When Sr4BiSbO (Cmcm) is calculated with r²SCAN+D4 (remark: doubtful: it includes the strain energy of another functional's geometry), the energy of mixing from Sr4Bi2O and Sr4Sb2O in the I4/mmm structure is 0.578 meV/atom.